Calculated properties

[WC] Hf2TaN2 in R-3m: density of states within about 0.2 eV of the Fermi energy = 0.368 states/eV per atom